Computed values

Compound	Symmetry	Functional	Computed band gap with spin-orbit coupling [eV]
Ca5Au2Ga2	Cmce, No. 64	r2SCAN	0.00
Ir2TiIn	P4/mmm	r2SCAN	0.00
Mg4Pt2AlGe	P-6m2, No. 187	r2SCAN	0.00
tin monoarsenide	I4mm, No. 107	r2SCAN+rVV10	0.00
RbNiPaTe4	P2_1/m, No. 11	r2SCAN+rVV10	0.00
AlTa2Te4	P2_1/c, No. 14	HSE06	0.00
MgIrSn3	C2/m, No. 12	r2SCAN	0.00
RbAmS2	P63/mmc	r2SCAN+rVV10	0.00
BaIn2Sb2	R-3m, No. 166	HSE06	0.14
Sr2Pd5Sn3	Ibam	r2SCAN	0.00
BaAgZnSn2	I-4m2, No. 119	r2SCAN	0.00
Tl2RhS3	P21/m	r2SCAN	0.00
Ni2PtSi	I4/mcm	HSE06	0.00
Rh4Ge3Sb	Pm, No. 6	r2SCAN	0.00
BaSn2Bi2	R-3m, No. 166	HSE06	0.00
CaPdTe	P-6m2, No. 187	HSE06	0.00